compound & symmetry & functional & result \\
\hline
Pd$_{4}$Au$_{3}$Sb$_{2}$ & C2/m & DFT (r2SCAN) & EFG V$_{zz}$ (Sb) 13.4 ×10²¹ V/m²; electric field gradient asymmetry η at the antimony nucleus 0.01; magnitude of the Sb quadrupole coupling constant 177 MHz; highest Sb NQR frequency 53.0 MHz \\
CuSnSbTe3 & P21/m & r²SCAN+rVV10 & EFG V$_{zz}$ (Cu) 5.27 ×10²¹ V/m²; electric field gradient asymmetry η at the copper nucleus 0.47; magnitude of the Cu quadrupole coupling constant 28.1 MHz; highest Cu NQR frequency 14.5 MHz; EFG V$_{zz}$ (Sn) -2.25 ×10²¹ V/m²; electric field gradient asymmetry η at the tin nucleus 0.86 \\
Ag$_{5}$MgCl$_{12}$ & C2/m & r²SCAN+rVV10 & EFG V$_{zz}$ (Mg) -0.99 ×10²¹ V/m²; electric field gradient asymmetry η at the magnesium nucleus 0.18; magnitude of the Mg quadrupole coupling constant 4.74 MHz; highest Mg NQR frequency 1.41 MHz \\
RbTlPuSe$_{3}$ & P2$_{1}$/m & r²SCAN+rVV10 & EFG V$_{zz}$ (Rb) -5.09 ×10²¹ V/m²; electric field gradient asymmetry η at the rubidium nucleus 0.30; magnitude of the Rb quadrupole coupling constant 16.4 MHz; highest Rb NQR frequency 8.34 MHz; EFG V$_{zz}$ (Tl) -6.27 ×10²¹ V/m²; electric field gradient asymmetry η at the thallium nucleus 0.09 \\
SrAu2Br8 & I422 & r²SCAN+rVV10 & EFG V$_{zz}$ (Sr) 2.41 ×10²¹ V/m²; electric field gradient asymmetry η at the strontium nucleus 0.00; magnitude of the Sr quadrupole coupling constant 17.7 MHz; highest Sr NQR frequency 2.96 MHz; EFG V$_{zz}$ (Br) 59.2 ×10²¹ V/m²; electric field gradient asymmetry η at the bromine nucleus 0.22 \\
Ba4AsSBr2 & P2/m & r²SCAN+rVV10 & EFG V$_{zz}$ (As) 2.57 ×10²¹ V/m²; electric field gradient asymmetry η at the arsenic nucleus 0.60; magnitude of the As quadrupole coupling constant 19.3 MHz; highest As NQR frequency 10.2 MHz; EFG V$_{zz}$ (S) -1.04 ×10²¹ V/m²; electric field gradient asymmetry η at the sulfur nucleus 0.88 \\
FeRh$_{4}$PdGa$_{2}$ & P4/mmm & DFT (r2SCAN) & EFG V$_{zz}$ (Fe) -1.11 ×10²¹ V/m²; electric field gradient asymmetry η at the iron nucleus 0.00; EFG V$_{zz}$ (Rh) -3.53 ×10²¹ V/m²; electric field gradient asymmetry η at the rhodium nucleus 0.61; EFG V$_{zz}$ (Pd) -4.22 ×10²¹ V/m²; electric field gradient asymmetry η at the palladium nucleus 0.00 \\
CaPtSi$_{2}$ & Cmcm & DFT (r2SCAN) & EFG V$_{zz}$ (Ca) 1.73 ×10²¹ V/m²; electric field gradient asymmetry η at the calcium nucleus 0.07; magnitude of the Ca quadrupole coupling constant 1.71 MHz; highest Ca NQR frequency 0.366 MHz \\
SrLa4Pd4 & I4/m & DFT (r2SCAN) & EFG V$_{zz}$ (Sr) 7.65 ×10²¹ V/m²; electric field gradient asymmetry η at the strontium nucleus 0.00; magnitude of the Sr quadrupole coupling constant 56.4 MHz; highest Sr NQR frequency 9.40 MHz; EFG V$_{zz}$ (La) 4.43 ×10²¹ V/m²; electric field gradient asymmetry η at the lanthanum nucleus 0.01 \\
Ca$_{2}$ScZrAs$_{4}$ & P2/m & DFT (r2SCAN) & EFG V$_{zz}$ (Sc) -0.44 ×10²¹ V/m²; electric field gradient asymmetry η at the scandium nucleus 0.89; magnitude of the Sc quadrupole coupling constant 2.35 MHz; highest Sc NQR frequency 0.460 MHz; EFG V$_{zz}$ (Zr) 1.22 ×10²¹ V/m²; electric field gradient asymmetry η at the zirconium nucleus 0.96 \\
FePd$_{4}$CuGa$_{2}$ & P4/mmm & DFT (r2SCAN) & EFG V$_{zz}$ (Fe) 1.29 ×10²¹ V/m²; electric field gradient asymmetry η at the iron nucleus 0.00; EFG V$_{zz}$ (Pd) 2.33 ×10²¹ V/m²; electric field gradient asymmetry η at the palladium nucleus 0.71; magnitude of the Pd quadrupole coupling constant 37.2 MHz; highest Pd NQR frequency 10.3 MHz \\
EuBiO$_{2}$F & P2$_{1}$/m & DFT (r2SCAN) & EFG V$_{zz}$ (Bi) -50.0 ×10²¹ V/m²; electric field gradient asymmetry η at the bismuth nucleus 0.33; magnitude of the Bi quadrupole coupling constant 510 MHz; highest Bi NQR frequency 84.3 MHz; EFG V$_{zz}$ (F) 0.83 ×10²¹ V/m²; electric field gradient asymmetry η at the fluorine nucleus 0.58 \\
TiCoNi$_{2}$ & P4/mmm & DFT (r2SCAN) & EFG V$_{zz}$ (Ti) 0.00 ×10²¹ V/m²; EFG V$_{zz}$ (Co) -1.48 ×10²¹ V/m²; electric field gradient asymmetry η at the cobalt nucleus 0.00; magnitude of the Co quadrupole coupling constant 15.0 MHz; highest Co NQR frequency 3.22 MHz; EFG V$_{zz}$ (Ni) 1.65 ×10²¹ V/m² \\
Hf$_{3}$ZrCu$_{2}$ & P4mm & DFT (r2SCAN) & EFG V$_{zz}$ (Zr) -2.43 ×10²¹ V/m²; electric field gradient asymmetry η at the zirconium nucleus 0.00; magnitude of the Zr quadrupole coupling constant 10.3 MHz; highest Zr NQR frequency 3.10 MHz \\
Hf$_{4}$GeC$_{2}$As & P$\bar{6}$m2 & DFT (r2SCAN) & EFG V$_{zz}$ (As) -1.84 ×10²¹ V/m²; electric field gradient asymmetry η at the arsenic nucleus 0.00; magnitude of the As quadrupole coupling constant 13.8 MHz; highest As NQR frequency 6.92 MHz \\
Cu$_{2}$ZnSI$_{2}$ & Cmc2$_{1}$ & r²SCAN+rVV10 & EFG V$_{zz}$ (Cu) -4.12 ×10²¹ V/m²; electric field gradient asymmetry η at the copper nucleus 0.08; magnitude of the Cu quadrupole coupling constant 21.9 MHz; highest Cu NQR frequency 11.0 MHz; EFG V$_{zz}$ (Zn) -8.24 ×10²¹ V/m²; electric field gradient asymmetry η at the zinc nucleus 0.48 \\